DFT results

hydroxylated monoclinic ZrO$_{2}$($\bar{1}$11) surface (4.5 bridging OH/nm²), B atom (in BCl2; bonded to 2 Cl, and to 2 O of the surface) of the adsorbed product of the step O-H* + BCl3 → O-BCl2* + HCl, surface concentration Γ = 0.75 nm⁻² / r2SCAN+rVV10 (remark: the product may have lower forms) / shortest bond length B-Cl: 1.93 Å / longest bond length B-Cl: 2.04 Å / shortest bond length B-O (to the surface): 1.36 Å / longest bond length B-O (to the surface): 1.44 Å / height above the adsorbate-free surface's top heavy atom: 0.3 Å